First-principles data

crystal & space group & method & result \\
\hline
Au1 Cd1 Sn2 & P-6m2 & PBE & volume per atom 26 Å³ per atom \\
hexagonal La2O3 & P-3m1 & r2SCAN & relative energy vs. the Ia-3 polymorph -1.67 meV atom⁻¹ \\